- bare In0.5Ga0.5As(110) surface, intact adsorbed Cl2, θ = 0.69 nm⁻²: r²SCAN on r²SCAN+rVV10 geometries (remark: the alloy is an ordered stand-in; at best metastable, as a reacted form is lower) shift of the vacuum level by the adsorbate (relative to the adsorbate-free surface) 0.54 eV
- amino-functionalized (001) facet of monoclinic-phase HfO2, carrying 3.8 NH2 bridges and 3.8 OH bridges per nm², reacted WF6 (split into F5H2NW (with NH2 from the slab, on Hf and O) and F (on Hf)), θ = 0.95 nm⁻²: r²SCAN on r²SCAN+rVV10 geometries (remark: the surface is metastable, as it has a lower form; other products may be lower) shift of the vacuum level by the adsorbate (relative to the adsorbate-free surface) 0.42 eV
- bare zinc-blende ZnS(110), intact adsorbed pyridine, coverage 0.82 per nm²: r²SCAN on r²SCAN+rVV10 geometries shift of the vacuum level by the adsorbate (relative to the adsorbate-free surface) -1.15 eV
- bare Cu2O(111) surface, intact adsorbed Ru(EtCp)2, θ = 0.81 nm⁻²: r²SCAN on r²SCAN+rVV10 geometries (remark: another termination may be more stable; the surface is metastable, as it has a lower form) shift of the vacuum level by the adsorbate (relative to the adsorbate-free surface) -1.12 eV
- OH- and H-passivated Ge(100)-2×1 (one of each per dimer, OH lining one side of the row and H the other), reacted ZnEt2 (split into C2H6OZn (with OH from the slab, on O) and C2H5 (on Ge)), θ = 0.78 nm⁻²: r²SCAN on r²SCAN+rVV10 geometries (remark: other products may be lower) shift of the vacuum level by the adsorbate (relative to the adsorbate-free surface) -0.24 eV
- OH-terminated α-cristobalite SiO2(101) bearing 4.9 single Si–OH groups per square nanometer, adsorbed product of the step O-H* + Co(iPr-amd)2 → O-Co(iPr-amd)* + HiPr-amd (iPr-amd = N,N'-diisopropylacetamidinato), θ = 0.61 nm⁻²: r²SCAN on r²SCAN+rVV10 geometries (remark: the product may have lower forms) shift of the vacuum level by the adsorbate (relative to the adsorbate-free surface) -0.70 eV
- bare m-ZrO2(-111) surface, reacted SF4 (split into F3S (on O and Zr) and F (on Zr)), θ = 0.75 nm⁻²: r²SCAN on r²SCAN+rVV10 geometries (remark: other products may be lower) shift of the vacuum level by the adsorbate (relative to the adsorbate-free surface) 0.23 eV
- dimerized Si(100) (2×1) with a monolayer of Br, one on each dimer atom, reacted InMe3 (split into C2H6BrIn (with Br from the slab, with no bond to the surface) and CH3 (on Si)), θ = 0.85 nm⁻²: r²SCAN on r²SCAN+rVV10 geometries (remark: other products may be lower) shift of the vacuum level by the adsorbate (relative to the adsorbate-free surface) 0.11 eV